Calculated properties

- Ca2AuAg (No. 225), Pd at the Au position, sublattice concentration 1/8: DFT-HSE06 electronic DOS in a window of about ±0.4 eV centered on the Fermi energy 0.539 states/eV per atom
- Mg4Ag4BiSb3 (No. 107): DFT-PBEsol electronic DOS in a window of about ±0.4 eV centered on the Fermi energy 0.189 states/eV per atom, ω_max(Γ) of the simulation cell 216.1 cm-1, MgAgBi–MgAgSb mixing energy (P4/nmm endmembers as reference) 4.213 meV atom⁻¹
- Pd3AuSb8 (No. 148), Bi at the Sb position (next to 1 Au, 2 Pd and 1 Sb), sublattice concentration 1/16: DFT (LDA) electronic DOS in a window of about ±0.4 eV centered on the Fermi energy 0.377 states/eV per atom
- Hf3ZrO (No. 1), neutral vacant Zr site (13-fold site), 30-atom simulation cell: DFT-r2SCAN electronic DOS in a window of about ±0.4 eV centered on the Fermi energy 0.632 states/eV per atom
- CaNi8 (No. 139), neutral interstitial N, 27-atom simulation cell: DFT-r2SCAN electronic DOS in a window of about ±0.4 eV centered on the Fermi energy 1.029 states/eV per atom, spin polarisation of the electronic states near the Fermi level -62.61 %, total magnetization of the cell 13.36 μB, largest local spin magnetic moment μ_spin 0.721 μB
- WO2 (Fm-3m): DFT (LDA) electronic DOS in a window of about ±0.4 eV centered on the Fermi energy 1.240 states/eV per atom
- Mn3Re3Cd2Ge4 (No. 65): DFT-r2SCAN electronic DOS in a window of about ±0.4 eV centered on the Fermi energy 0.527 states/eV per atom, spin polarisation of the electronic states near the Fermi level -39.47 %, modulus of rigidity (Hill average) 64.76 GPa, Hill Young's modulus E_H 167.6 GPa, largest local spin magnetic moment μ_spin 3.606 μB, VRH Poisson's ratio 0.294
- SrRh2 (P63/mmc), Ag substituting for Rh (site 1 of 2), 12.5% Ag: DFT-r2SCAN electronic DOS in a window of about ±0.4 eV centered on the Fermi energy 0.939 states/eV per atom
- Y2Rh2In (No. 12), La at the Y position, sublattice concentration 1/12: HISS electronic DOS in a window of about ±0.4 eV centered on the Fermi energy 0.459 states/eV per atom
- AgRh3Pt5 (No. 42): LDA (VWN) electronic DOS in a window of about ±0.4 eV centered on the Fermi energy 1.609 states/eV per atom
- V3B2 (No. 127), Li at the vanadium position (12-fold site), sublattice concentration 1/18: DFT-PBEsol electronic DOS in a window of about ±0.4 eV centered on the Fermi energy 0.447 states/eV per atom
- W3Ru (No. 223), Nb at the W position, sublattice concentration 1/24: r2SCAN+SOC electronic DOS in a window of about ±0.4 eV centered on the Fermi energy 0.888 states/eV per atom
- Ti2IrSi2 (No. 12), Ru at the Ir position, sublattice concentration 1/6: sX-LDA electronic DOS in a window of about ±0.4 eV centered on the Fermi energy 0.505 states/eV per atom
- Zr4Nb2C3N3 (No. 12), neutral vacant C site (site 2 of 2), 36-atom simulation cell: r2SCAN+rVV10 electronic DOS in a window of about ±0.4 eV centered on the Fermi energy 0.288 states/eV per atom
- CrRh8 (No. 139): DFT-PBEsol electronic DOS in a window of about ±0.4 eV centered on the Fermi energy 1.071 states/eV per atom
- Ba2InReO6 (No. 225), Hg at the In position, sublattice concentration 1/4: DFT-PBEsol electronic DOS in a window of about ±0.4 eV centered on the Fermi energy 0.371 states/eV per atom, spin polarisation of the electronic states near the Fermi level 70.65 %, total magnetization of the cell 6.995 μB, largest local spin magnetic moment μ_spin 1.101 μB
- Ba2CuO3 (No. 71), Y at the Ba position, x_Y = 10%: DFT-r2SCAN electronic DOS in a window of about ±0.4 eV centered on the Fermi energy 0.173 states/eV per atom
- Ti4NbAl11 (No. 99): vdW-DF-C09 electronic DOS in a window of about ±0.4 eV centered on the Fermi energy 0.434 states/eV per atom
- Ta7NbC8 (No. 10), neutral vacant C site (site 3 of 4), 32-atom simulation cell: r2SCAN-L electronic DOS in a window of about ±0.4 eV centered on the Fermi energy 0.335 states/eV per atom
- La3Au3AlGa5 (Cm): EV93 electronic DOS in a window of about ±0.4 eV centered on the Fermi energy 0.479 states/eV per atom
- CaZr2Pd9 (P4/mmm), neutral Zr vacancy, 24-atom cell: DFT-PBEsol electronic DOS in a window of about ±0.4 eV centered on the Fermi energy 0.744 states/eV per atom
- FePd3Pt (No. 8): DFT-HSE06 electronic DOS in a window of about ±0.4 eV centered on the Fermi energy 0.521 states/eV per atom, spin polarisation of the electronic states near the Fermi level -56.70 %, largest local spin magnetic moment μ_spin 3.795 μB, FePt4–FePd4 mixing energy (I4/m endmembers as reference) -2.655 meV atom⁻¹
- orthorhombic copper germanium selenide, Cd at the Ge position, sublattice concentration 1/5: DFT-r2SCAN electronic DOS in a window of about ±0.4 eV centered on the Fermi energy 0.315 states/eV per atom
- ZrRhAl5 (P4/mmm), neutral Rh interstitial, 28-atom cell: r2SCAN+SOC electronic DOS in a window of about ±0.4 eV centered on the Fermi energy 0.276 states/eV per atom
- Ca2FeIrO6 (No. 12), neutral vacant Fe site, 40-atom simulation cell: DFT-HSE06 (remark: not the ground state) electronic DOS in a window of about ±0.4 eV centered on the Fermi energy 0.089 states/eV per atom, spin polarisation of the electronic states near the Fermi level 44.17 %, total magnetization of the cell 23.37 μB, largest local spin magnetic moment μ_spin 4.122 μB
- FePd2Ni5 (No. 55), neutral antisite Ni on the Fe sublattice, 32-atom simulation cell: HISS (remark: doubtful: the cells may be in different spin or electronic states, so their differences needn't come from the stated change) electronic DOS in a window of about ±0.4 eV centered on the Fermi energy 0.218 states/eV per atom, spin polarisation of the electronic states near the Fermi level -19.96 %, total magnetization of the cell 31.91 μB
- Ni6Cu5Al (Immm), Cd substituting for Cu (site 3 of 3), 1 in 15: SOGGA electronic DOS in a window of about ±0.4 eV centered on the Fermi energy 1.063 states/eV per atom
- LaCo2 (No. 227): DFT-HSE06 electronic DOS in a window of about ±0.4 eV centered on the Fermi energy 0.482 states/eV per atom, spin polarisation of the electronic states near the Fermi level -26.24 %, largest local spin magnetic moment μ_spin 1.241 μB
- CaSi3 (I4/mmm): AM05 electronic DOS in a window of about ±0.4 eV centered on the Fermi energy 0.345 states/eV per atom
- Zr4GaGeC2 (P-6m2), neutral Zr interstitial, 32-atom cell: DFT-PBEsol electronic DOS in a window of about ±0.4 eV centered on the Fermi energy 0.392 states/eV per atom
- Pd3Al (No. 221): MS1 electronic DOS in a window of about ±0.4 eV centered on the Fermi energy 0.705 states/eV per atom
- CoAgCu5 (P1), Pd substituting for Cu (next to 1 Ag, 1 Co and 10 Cu), 1 in 20: HISS electronic DOS in a window of about ±0.4 eV centered on the Fermi energy 0.220 states/eV per atom, total magnetization of the cell 0.012 μB, largest local spin magnetic moment μ_spin 1.991 μB